Formula & Symmetry & Case & Theory & Remark & Result \\
\hline
gas-phase silylation Al(CH3CH(CH3)O)(CH3)2 + Si2H6 → Al(SiH3)(CH3)2 + SiH3OCH(CH3)2 & - & - & transition-state theory with Eckart tunneling on ωB97M-V//ωB97X-D3(BJ) & not checked against measurements & log10 rate constant (cm3 molecule-1 s-1, 100 °C, high-P limit) -22.5; log10 rate constant (cm3 molecule-1 s-1, 200 °C, high-P limit) -21.1; log10 rate constant (cm3 molecule-1 s-1, 300 °C, high-P limit) -20.2; log10 rate constant (cm3 molecule-1 s-1, 400 °C, high-P limit) -19.5 \\
the reactant complex of the gas-phase reaction HN(CH3)2 + Si(OCH3)(OSiH3)3 → Si(OH)(OSiH3)3 + N(CH3)3 & - & singlet; second reactant: a molecular model of a methoxy group; surface modeled: silica & ωB97M-V//ωB97X-D3(BJ) & not checked against measurements & relative enthalpy at 298 K (vs. separated reactants) -29.3 kJ mol⁻¹ \\
TaSi2 & P6222 & interstitial Si, in an open site, not as a dumbbell, lowest such form found & r2SCAN + dilute-defect thermodynamics with r2SCAN vibrations & not checked against measurements & log10 of the equilibrium defect concentration per lattice site at 400 °C in the stoichiometric crystal -29.1; log10 c$_{eq}$ (per lattice site) at 400 °C, Si-rich by 0.2 at.% -23.0; log10 c$_{eq}$ (per lattice site) at 400 °C, Ta-rich by 0.2 at.% -36.1 \\
the gas-phase ion-pair formation e⁻ + Mo(EtCp)(CO)2(NO) → Mo(EtCp)(CO)2⁺ (rearranged) + NO⁻ + e⁻ & - & - & B2GP-PLYP-D3(BJ)//ωB97X-D3(BJ) & not checked against measurements; a ground state's spin is unsure & thermochemical threshold E$_{th}$(0 K) 10.61 eV \\